Within DFT-PBEsol, the (010) surface of Ba2Se3 [P-1] (4.9 Å film) is found to have an ionization energy of 4.1 eV.
rhombohedral Al3As3InSb (11-20) [R3m] (10.4 Å thick film) was studied in WC, where its ionization energy equals 4.9 eV.
Within hybrid DFT (HSE06), the (110) surface of Pb2Sn2SSe3 [P4mm] (6.0 Å film) is found to have an ionization energy of 4.4 eV.
rhombohedral F6HfMn (10-10) [R-3] (6.7 Å thick film) was studied in hybrid DFT (HSE06), where its ionization energy equals 8.8 eV.
Within DFT-PBEsol, tetragonal As4BeSn2Zn (100) [I-4] (5.7 Å thick film) is found to have an ionization energy of 4.6 eV.
A nanosheet of monoclinic MoS3SeW [P2/m] (2-layer slab) was studied in HSE12s, where its ionization energy equals 6.1 eV.
Within DFT (LDA), a neutral missing I atom (VI) (site 1 of 2) in a sheet of I2Zr (36-atom simulation cell) is found to have an ionization energy of 3.8 eV.
trigonal Br6KNaTe (11-20) [P312] (11.0 Å thick film) was studied in HISS, where its ionization energy equals 7.2 eV.